Calculated properties

La<sub>4</sub>GePTe<sub>2</sub> (#65)
functional: HSE06
remark: doubtful: it includes the strain energy of another functional's geometry
energy relative to the P2/m ordering: 104.0 meV per atom

PbSn<sub>2</sub>HgSe<sub>4</sub> (#65)
functional: PET-OMat-S (machine-learned potential)
energy relative to the P2/m ordering: 1.397 meV per atom